Simulation summary

1. pristine monoclinic HfO2(001), Cl atom (bonded to Hf, and to 2 Hf of the surface) of intact adsorbed HfCl4, coverage 0.95 per nm²: r2SCAN ΔSCF on r2SCAN+rVV10 geometries (remark: its lab check passed, but had no case like this; the surface is metastable, as it has a lower form; partly dissociated, with a bond stretched by over 18%; a bond of the surface opens) Cl 2p3/2 core-level binding energy (CLBE, from the surface's pre-adsorption vacuum level, aligned to one measured peak) 205.02 eV